First-principles data

tetragonal Ag2PdY3 (110) surface [P4/mmm], 5.0 Å film / PET-MAD-S 1.6 (machine-learned potential) / surface formation energy 1.01 J/m²